{"formula": "Co8Lu3Yb", "sg": "P-4m2", "xc": "optB88-vdW", "remark": "doubtful: it includes the strain energy of another functional's geometry", "mixing enthalpy with respect to Fd-3m YbCo2 and Fd-3m LuCo2 [meV atom⁻¹]": -14.35}
{"formula": "AuGaGdZn2", "sg": "I-4m2", "xc": "HSE", "lowest Γ-point phonon frequency excluding acoustic modes (imaginary reported as negative) [cm⁻¹]": 51.70}
{"formula": "cubic calcium metasilicate perovskite", "sg": "Pm-3m", "case": "uniaxial strain ε = -1% along [001]", "xc": "rigid-ion Morse (force field)", "lowest Γ-point phonon frequency excluding acoustic modes (imaginary reported as negative) [cm⁻¹]": 239.3}
{"formula": "CdHg2Te4Zn", "sg": "P-4m2", "case": "ε_biax = -2% in the (110) plane", "xc": "Stillinger-Weber (force field)", "remark": "without LO-TO splitting", "highest phonon wavenumber at q = 0 (without LO–TO splitting) [cm⁻¹]": 260}
{"formula": "Ag2GeHgSe2Te2", "sg": "C2", "xc": "r²SCAN", "crystal density [g/cm³]": 6.424, "average nearest-neighbor distance [Å]": 2.555, "a-axis lattice constant [Å]": 13.69, "lattice constant b [Å]": 6.152, "cell length c [Å]": 6.130, "β angle of the conventional unit cell [deg]": 115.4}
{"formula": "AlInRaTe4", "sg": "I222", "case": "uniaxial strain ε = +2.4% along [100]", "xc": "HSE", "a-axis lattice constant [Å]": 7.124, "lattice constant b [Å]": 8.707, "cell length c [Å]": 8.822, "crystal density [g/cm³]": 5.330, "average nearest-neighbor distance [Å]": 2.822, "shortest Ra nearest-neighbour distance [Å]": 3.707}
{"formula": "CLu5", "sg": "R-3m", "case": "in the Sc5C lattice", "xc": "r²SCAN", "electronic DOS in a window of about ±0.2 eV centered on the Fermi energy [states/eV per atom]": 0.895}
{"formula": "GeMg4O8Si", "sg": "F-43m", "xc": "HLE16", "relative permittivity ε_r (electronic contribution, averaged over directions)": 2.795, "static refractive index n(0) averaged over directions": 1.672, "n_e − n_o": 0.000}
{"formula": "3R-molybdenum diselenide", "sg": "R3m", "case": "ε_biax = -1.2% in the (0001) plane", "xc": "rev-vdW-DF2", "strain energy [meV atom⁻¹]": 4.167, "mean in-plane stress σ_∥ (positive = tensile) [GPa]": -2.621}
{"formula": "BaYTe2", "sg": "P4/mmm", "xc": "MACE-MPA-0 (machine-learned potential)", "formation energy from the elements [eV/atom]": -1.41}
{"formula": "BaCaCdPd", "sg": "R3m", "xc": "GGA-PBEsol", "elastic stiffness coefficient c13 [GPa]": 16.38, "elastic stiffness coefficient c33 [GPa]": 28.16, "elastic stiffness coefficient c44 [GPa]": 12.72, "polycrystalline Poisson's ratio ν (Hill average)": 0.398, "speed of sound (longitudinal, polycrystalline) [km/s]": 2.547, "shear sound speed (polycrystalline) [km/s]": 1.049}
{"formula": "AuGaMg2O4", "sg": "I-42m", "xc": "r²SCAN", "formation energy from the elements [eV/atom]": -1.93}